DFT results

elpasolite Cs₂F₆NaY [Fm3̄m] was studied in vdW-DF-cx, where its electron effective mass equals 0.45 m_e.